Formula  System  Theory  Remark  Thermochemical threshold energy at 0 K [eV]
gas-phase ion-pair formation e⁻ + GeH(NMe2) → GeH⁻ + NMe2⁺ (rearranged) + e⁻  -  B2GP-PLYP-D3(BJ)//ωB97X-D3(BJ)  not checked against measurements  8.06
the gas-phase dissociative electron attachment e⁻ + Co(CO)(NO)(NMe3) → Co(NO)(NMe3)⁻ (as loosely held pieces) + CO  -  ωB97M-V//ωB97X-D3(BJ)  not checked against measurements; spin-contaminated  1.37
the gas-phase dissociative ionization e⁻ + GeMe3(OSiH3) → GeMe3⁺ + SiH3O + 2 e⁻  -  CCSD(T)//ωB97X-D3(BJ)  not checked against measurements  11.29
the gas-phase dissociative ionization e⁻ + Ti(NMe2)2(OH)2 → Ti(NMe2)(OH)2 + NMe2⁺ (rearranged) + 2 e⁻  -  ωB97M-V//ωB97X-D3(BJ)  not checked against measurements  8.68
gas-phase dissociative electron attachment e⁻ + SbH2(OSiMe3) → SbH2 + OSiMe3⁻  -  PBE0-D3(BJ)//ωB97X-D3(BJ)  not checked against measurements  0.53
the gas-phase dissociative electron attachment e⁻ + MgCp2(NH3) → MgCp(NH3) + Cp⁻  -  ωB97M-V//ωB97X-D3(BJ)  not checked against measurements  1.72
gas-phase ion-pair formation e⁻ + SbCl3(OMe2) → SbCl2(OMe2)⁺ + Cl⁻ + e⁻  -  B2GP-PLYP-D3(BJ)//ωB97X-D3(BJ)  not checked against measurements  6.49
gas-phase ion-pair formation e⁻ + As(NEt2)2(OH) → As(NEt2)2⁺ + OH⁻ + e⁻  -  ωB97M-V//ωB97X-D3(BJ)  not checked against measurements  7.60
the gas-phase ion-pair formation e⁻ + Ta(NH2)5 → Ta(NH2)4⁺ + NH2⁻ + e⁻  -  CCSD(T)//ωB97X-D3(BJ)  not checked against measurements  7.94
gas-phase dissociative ionization e⁻ + Ta(CH2SiMe3)Cl4 → Ta(CH2SiMe3)Cl3 + Cl⁺ + 2 e⁻  -  ωB97M-V//ωB97X-D3(BJ)  not checked against measurements  16.83
the gas-phase dissociative ionization e⁻ + RhCp(vtms) → Rh(vtms) + Cp⁺ + 2 e⁻  vtms: vinyltrimethylsilane  PBE0-D3(BJ)//ωB97X-D3(BJ)  not checked against measurements  11.75
ionizing collision of an electron with a free HfCl₄(OH₂) molecule producing HfCl₃(OH₂) + Cl⁺ + 2e  -  CCSD(T)//ωB97X-D3(BJ)  not checked against measurements  18.02
gas-phase dissociative ionization e⁻ + SbH2(OtBu) → SbH(OtBu) + H⁺ + 2 e⁻  -  CCSD(T)//ωB97X-D3(BJ)  not checked against measurements  16.31
gas-phase ion-pair formation e⁻ + ScH(iPr)2 → Sc(iPr)2⁺ (rearranged) + H⁻ + e⁻  -  r2SCAN-D4//ωB97X-D3(BJ)  not checked against measurements  7.22
gas-phase dissociative electron attachment e⁻ + SnMe3(NMe2) → SnMe3⁻ + NMe2  -  CCSD(T)//ωB97X-D3(BJ)  not checked against measurements  1.20
reaction La(NCO)₃(g) + e⁻ → La(NCO)₂⁻(g) + NCO(g)  -  B2GP-PLYP-D3(BJ)//ωB97X-D3(BJ)  not checked against measurements  3.93